monoclinic CoNiO<sub>7</sub>P<sub>2</sub> (C2) / r²SCAN+U / heat of formation -2.11 eV/atom
rhombohedral Br<sub>6</sub>MnNa<sub>2</sub>Sr (R3) / DFT-HSE06 / calculated direct band gap 5.07 eV
ScAlCr2O6 (R3) / r²SCAN+U / m*<sub>DOS</sub> (electrons) 4.6 mₑ / effective density of states for electrons at T = 300 K 2.5e+20 cm⁻³ / gap to the next-higher conduction band in the same spin channel 0.19 eV / energy separation to the opposite-spin conduction band minimum 0.48 eV / effective mass of a hole (m*<sub>h</sub>) 5.7 mₑ / m<sub>dh</sub>* 12 mₑ
orthorhombic Zn<sub>4</sub>Si<sub>2</sub>O<sub>7</sub>(OH)<sub>2</sub>·H<sub>2</sub>O (Imm2) / DFT-r2SCAN / main component V<sub>zz</sub> of the EFG tensor at Zn -2.27 ×10²¹ V/m² / EFG asymmetry parameter η at the Zn site 0.47 / Zn quadrupolar coupling constant C<sub>Q</sub> (absolute value) 6.69 MHz / maximum zinc nuclear quadrupole resonance (NQR) frequency 1.93 MHz / main component V<sub>zz</sub> of the EFG tensor at Si 1.37 ×10²¹ V/m² / EFG asymmetry parameter η at the Si site 0.01
Y2Ir4InSi3 (P-4m2) / DFT-r2SCAN / ħω_p 3.92 eV / Fermi velocity v<sub>F</sub> (rms) 4.34 ×10⁵ m/s / interconnect figure of merit ρλ 15.0 ×10⁻¹⁶ Ω m² / smallest intraband plasma frequency 3.20 eV / maximum Drude plasma frequency 4.23 eV / electrical resistivity times electron mean free path (ρ·λ) for transport along the best axis 13.5 ×10⁻¹⁶ Ω m²
rhombohedral Ca<sub>2</sub>Ga<sub>2</sub>Zn<sub>15</sub> (R-3m) / DFT-r2SCAN / Ga–Ga nearest-neighbor distance 2.55 Å / Zn–Zn nearest-neighbor distance 2.55 Å / Ca–Ga nearest-neighbor distance 3.09 Å
Ni4AlGe3 (Cm) / DFT-r2SCAN / Im ε<sub>inter</sub> at ħω = 3 eV 11 / Im ε<sub>inter</sub> at ħω = 5 eV 13
Sr4PdBi2Sb2 (C2/m) / r²SCAN+rVV10 / bulk resistivity times mean free path along the axis where the product is largest 534 ×10⁻¹⁶ Ω m²
rhombohedral Cl<sub>6</sub>LiNa<sub>2</sub>Sb (R3) / r²SCAN+rVV10 / m*<sub>DOS</sub> (electrons) 6.6 mₑ / effective density of states for electrons at T = 300 K 4.2e+20 cm⁻³ / energy separation to the next conduction band 0.03 eV / effective mass of a hole (m*<sub>h</sub>) 5.5 mₑ / m<sub>dh</sub>* 13 mₑ / N<sub>V</sub> (300 K) 1.1e+21 cm⁻³
orthorhombic CoCsNpSe<sub>3</sub> (Cmcm) / r²SCAN+rVV10 shifted to the HSE06 gap / calculated onset–gap separation (E<sub>onset</sub> − E<sub>gap</sub>) 0.00 eV / direct absorption onset at α = 10 μm⁻¹ 0.86 eV / α<sub>direct</sub> at λ = 589 nm 8.2 per μm / theoretical maximum power conversion efficiency of a 0.5 μm thick solar cell from direct absorption 26.9 %
hexagonal ErPdSn (P-62m) / DFT-r2SCAN / Im ε<sub>inter</sub> at ħω = 0.5 eV 17 / Im ε<sub>inter</sub> at ħω = 0.75 eV 8.3 / Im ε<sub>inter</sub> at ħω = 1 eV 19 / Im ε<sub>inter</sub> at ħω = 1.25 eV 33 / Im ε<sub>inter</sub> at ħω = 1.5 eV 35 / Im ε<sub>inter</sub> at ħω = 2 eV 16
Sc3HfRh2 (Pmc21) / DFT-r2SCAN / Hf–Rh nearest-neighbor distance 2.56 Å / Sc–Rh nearest-neighbor distance 2.58 Å
LaZnF5 (C2/c) / DFT-r2SCAN / rigidity modulus 24.8 GPa / Young's modulus E 67.6 GPa / ν 0.36 / volumetric mass density 4.37 g/cm^3 / bulk modulus of elasticity 80.3 GPa / universal anisotropy factor A<sub>U</sub> 5.4
monoclinic Cu<sub>3</sub>Sn<sub>4</sub> (C2/m) / DFT-r2SCAN / heat of formation 0.08 eV/atom
monoclinic LaNiY (P2<sub>1</sub>/m) / DFT-r2SCAN / main component V<sub>zz</sub> of the EFG tensor at La 3.31 ×10²¹ V/m² / EFG asymmetry parameter η at the La site 0.52 / La quadrupolar coupling constant C<sub>Q</sub> (absolute value) 16.5 MHz / maximum lanthanum nuclear quadrupole resonance (NQR) frequency 3.43 MHz / main component V<sub>zz</sub> of the EFG tensor at Y 4.19 ×10²¹ V/m² / EFG asymmetry parameter η at the Y site 0.93
tetragonal Au<sub>5</sub>InLa (P4/nmm) / DFT-r2SCAN / In quadrupolar coupling constant C<sub>Q</sub> (absolute value) 116 MHz / maximum indium nuclear quadrupole resonance (NQR) frequency 19.3 MHz
tetragonal CrNi<sub>4</sub>Zn<sub>3</sub> (P4/mmm) / DFT-r2SCAN / K<sub>0</sub> 165 GPa
triclinic B<sub>6</sub>O<sub>16</sub>Pb<sub>3</sub>Si<sub>2</sub> (P-1) / r²SCAN shifted to the HSE06 gap / static index of refraction (electronic only) 1.86 / high-frequency dielectric constant 3.48 / index of refraction n for 589 nm light 1.89 / long-wavelength Δn 0.030 / birefringence at 589 nm 0.032 / Abbe number 41
Ba2BiTaO6 (C2/m) / DFT-r2SCAN / m*<sub>DOS</sub> (electrons) 0.60 mₑ / effective density of states for electrons at T = 300 K 1.2e+19 cm⁻³ / energy separation to the next conduction band 0.28 eV / effective mass of a hole (m*<sub>h</sub>) 0.45 mₑ / m<sub>dh</sub>* 0.84 mₑ / N<sub>V</sub> (300 K) 1.9e+19 cm⁻³
tetragonal CrPd<sub>9</sub>Ti<sub>2</sub> (P4/mmm) / DFT-r2SCAN / Cr quadrupolar coupling constant C<sub>Q</sub> (absolute value) 4.40 MHz / maximum chromium nuclear quadrupole resonance (NQR) frequency 2.20 MHz
orthorhombic GeMn<sub>8</sub> (Fmmm) / DFT-r2SCAN / ħω_p 3.30 eV / Fermi velocity v<sub>F</sub> (rms) 3.25 ×10⁵ m/s / interconnect figure of merit ρλ 15.9 ×10⁻¹⁶ Ω m² / smallest intraband plasma frequency 2.74 eV / maximum Drude plasma frequency 3.82 eV / electrical resistivity times electron mean free path (ρ·λ) for transport along the best axis 11.6 ×10⁻¹⁶ Ω m²
orthorhombic Ce<sub>2</sub>S<sub>5</sub>Zr (Pnma) / DFT-r2SCAN / spin splitting between the valence band edges 0.88 eV / opposite-spin conduction band edge above the CBM 0.22 eV
orthorhombic F<sub>3</sub>Fe<sub>2</sub>O (Imma) / DFT-HSE06 / calculated band gap 1.14 eV
trigonal AmCs<sub>3</sub>O<sub>6</sub>Sb<sub>2</sub> (P-3m1) / DFT-r2SCAN / number of 5s electrons per antimony atom in filled states 1.3 / occupied Sb 5s band center relative to the valence band maximum -7.86 eV / number of 5p electrons per antimony atom in filled states 1.8 / occupied Sb 5p band center relative to the valence band maximum -4.36 eV / number of 2p electrons per oxygen atom in filled states 5.0 / occupied O 2p band center relative to the valence band maximum -3.43 eV